gaseous NiCl, name: nickel monochloride by ωB97M-V//ωB97X-D3(BJ) (remark: not checked against measurements; the double hybrid and the other functionals disagree; a ground state's spin is unsure; not a one-electron transition, so may not be a spectrum's first strong band) → anion vertical detachment energy 1.54 eV
an isolated pair of neutral P and Zn atoms, lowest electronic state found, relative to the separate atoms by scalar-relativistic r2SCAN (remark: not checked against measurements) → interaction energy (1.8 Å apart) 0.984 eV, interaction energy (2 Å apart) -0.048 eV, interaction energy (2.2 Å apart) -0.465 eV
removal of one hydrogen atom from an isolated WHF₅ molecule to leave WF₅ by PBE0-D3(BJ)//ωB97X-D3(BJ) (remark: not checked against measurements) → bond dissociation energy at 0 K 1.97 eV
gas-phase dissociation VMe3⁻ → VMe2 + CH3⁻ by ωB97M-V//ωB97X-D3(BJ) (remark: not checked against measurements) → dissociation energy at 0 K 3.32 eV
elementary step *CH₃CH₂CH₂CH → *CH₃CH₂CH₂C + *H over Sc/Si-terminated ScSi(010) (lattice parameters ordered c < a < b) by harmonic transition-state theory on rev-vdW-DF2 (remark: this method missed its lab check on barriers; the program warned about an electronic state) → log10 of the forward rate constant in s⁻¹ (200 °C) 5.2, log10 of the forward rate constant in s⁻¹ (300 °C) 6.5, log10 of the forward rate constant in s⁻¹ (400 °C) 7.5, log10 of the backward rate constant in s⁻¹ (300 °C, per site at unit coverages) 4.0
amorphous InGaZnO4 (cooled at 270 K/ps), In atom (with a share of the trapped electrons; neighbours O at 2.10, 2.24 and 2.25 Å; nearest metal Zn at 3.02 Å; 3.65 Å from the defect) at interstitial H (charge -1; as a hydroxyl; nearest metals Zn at 2.2 Å, Zn at 2.3 Å, In at 2.5 Å, In at 2.6 Å and In at 2.7 Å) by HSE06 ΔSCF on r2SCAN geometries (remark: not checked against measurements; a learned potential made the glass; metals trap two of the electrons, and in HSE06 such forms are almost never as stable as charge +1; includes a lasting rearrangement of the glass; without the cell's charged background, about 0.2 eV higher per unit of positive charge) → core-level In 3d binding-energy shift (relative to its element's mean in the defect-free film) -0.41 eV
removal of one hydrogen atom from an isolated GeHF₂Cl molecule to leave GeF₂Cl by PBE0-D3(BJ)//ωB97X-D3(BJ) (remark: not checked against measurements) → bond dissociation energy at 0 K 3.35 eV
NiPd₂Te₂ in Ibam, r²SCAN meta-GGA geometry, axes labelled b, a, c from longest to shortest by LAK → ballistic conductance per area (across the (111) plane) 0.433 ×10¹⁵ S/m²
bare Mo(110), reaction C3H7Si* → C3H7* + Si* at a full inhibitor layer of trichloro(propyl)silane (bound by Si(nPr)Cl3 → SiC3H7* + 3 Cl*; 2.0 per nm²), 1.54 nm² cell by r2SCAN+rVV10 (remark: this method missed its lab check on layers' densities and losses; other bonds change too) → activation barrier 2.07 eV
gas-phase reaction GeMe3(iPr) → GeHMe3 + propene by transition-state theory on CCSD(T)//PBE0-D3(BJ) (remark: not checked against measurements) → log10 of the high-pressure rate constant in s⁻¹ (200 °C) -31.1, log10 of the high-pressure rate constant in s⁻¹ (300 °C) -23.3, log10 of the high-pressure rate constant in s⁻¹ (400 °C) -17.8
CH₃OH adsorbed on the W(110) surface by r2SCAN+rVV10//rev-vdW-DF2 (remark: the same calculation in rev-vdW-DF2 missed its lab check) → adsorption energy (negative if bound) -1.05 eV, formation energy (against CH4(g), H2O(g) and H2(g)) 0.23 eV
gaseous BH2(OSiMe3), name: (trimethylsiloxy)borane by r2SCAN-D4//ωB97X-D3(BJ) (remark: not checked against measurements) → vertical ionization energy 9.64 eV, adiabatic ionization energy 9.17 eV
Si(001)-2×1 without spectator adsorbates, loss peak (mostly the Ge-H stretch of GeH bonded to three Si; the higher in wavenumber of 2 such) in the infrared difference spectrum (after less before, reacting groups only, field normal to the surface, 20 cm-1 line width) of the step H* + H* → H2(g) (at neighbouring atoms of two dimers in one row (Ge-H and Ge-H)), lateral cell size 2.4 nm² by r2SCAN+rVV10 (remark: the product may have lower forms) → harmonic wavenumber 2088 cm-1
gas-phase dissociative ionization e⁻ + Zn(OEt)2 → Zn(OEt)⁺ + OEt + 2 e⁻ by ωB97M-V//ωB97X-D3(BJ) (remark: not checked against measurements; a structure keeps a stray imaginary mode) → thermochemical threshold energy at 0 K 11.66 eV
α-cristobalite SiO₂(101) slab with single (Q3) silanols at a coverage of 4.9 nm⁻², O atom (in Cl3HHfLaO2; bonded to Hf and La) of the adsorbed product of the step La-O-H* + HfCl4 → La-O-HfCl3* + HCl (earlier: LaCp3 binds at O-H and loses Cp as CpH, then H2O replaces the grafted group's Cp with OH, releasing CpH (twice)), coverage 0.61 × 10¹⁴ cm⁻² by r2SCAN ΔSCF on r2SCAN+rVV10 geometries (remark: its lab check passed, but had no case like this; the product may have lower forms) → core-level O 1s binding energy (from the vacuum level of the adsorbate-free surface, calibrated to one measured line) 535.42 eV, core-level O 1s binding-energy shift (relative to the substrate's own line) -2.55 eV, initial-state part of the O 1s shift (relative to the substrate's own line) -1.24 eV, final-state (screening) part of the O 1s shift (relative to the substrate's own line) -1.31 eV
surface step cyclo[CH(SiI₂)CHCHCHCH]* → (Cp)* + SiI₂* on the Si-terminated C54-TiSi₂(111) surface by harmonic transition-state theory on r2SCAN+rVV10//rev-vdW-DF2 (remark: the same calculation in rev-vdW-DF2 missed its lab check on barriers) → log10 of the forward rate constant in s⁻¹ (200 °C) 8.3, log10 of the forward rate constant in s⁻¹ (300 °C) 9.0, log10 of the forward rate constant in s⁻¹ (400 °C) 9.6